Calculated properties

## C13H10Br2FNO in P-1
r2SCAN+rVV10 results
bulk over shear modulus: 3.31
longitudinal sound speed: 3.00 km/s
transverse sound speed: 1.39 km/s
mean sound speed: 1.57 km/s
Debye temperature: 206 K
minimum lattice thermal conductivity: 0.62 W/(m K)

## Pd6AgAu in P4/mmm
r2SCAN results
remark: metallic, and in good metals electrons carry most of the heat
bulk over shear modulus: 3.34
longitudinal sound speed: 4.29 km/s
transverse sound speed: 1.98 km/s
mean sound speed: 2.24 km/s
Debye temperature: 267 K
minimum lattice thermal conductivity: 0.74 W/(m K)